First-principles data

DD-PBE0 on HSE06 geometries predicts that Ca on Ga's site next to Zn on Ga's site in wurtzite GaN in P63mc (charge -1, spin 1/2, about Cs symmetry, nucleus: N with 2 Ga at 1.92 Å, 1 Zn at 2.03 Å and 1 Ca at 2.23 Å, with the most spin) has a ¹⁴N isotropic hyperfine coupling constant of 25.4 MHz, a ¹⁴N dipolar HFCC A$_{dip}$ (A∥ = A$_{iso}$ + 2A_dip) of 34.5 MHz, an e²Qq/h (¹⁴N) of 3.91 MHz and a Voronoi atomic spin population ρ of 0.729 electrons.
DD-PBE0 on HSE06 geometries gives a magnesium–zinc defect pair (Mg$_{Al}$–Zn$_{Al}$) in aluminum nitride (charge -1, spin 1/2, about Cs symmetry, nucleus: N with 3 Al at 1.85 to 1.86 Å and 1 Mg at 2.07 Å, 3.15 Å from the atom with the most spin) a ¹⁴N isotropic hyperfine coupling constant of 3.64 MHz, a ¹⁴N dipolar HFCC A$_{dip}$ (A∥ = A$_{iso}$ + 2A_dip) of 3.08 MHz, an e²Qq/h (¹⁴N) of -0.34 MHz and a Voronoi atomic spin population ρ of 0.057 electrons.